Simulation summary

At the PBE0-D3(BJ)//ωB97X-D3(BJ) level, the gas-phase reaction HfCp2Cl2 + cyclo[NHSiH2NHSiH2] → Hf(NHSiH2NHSiH2(cyclo[CHCHCHCHCH]))CpCl2 (second reactant: a molecular model of a silazane ring of two Si; surface modeled: silicon nitride) (remark: not checked against measurements; the new group bends back onto the metal, which a surface may not allow; a structure keeps a stray imaginary mode) shows an enthalpy of reaction at 298 K of -11.2 kJ mol⁻¹.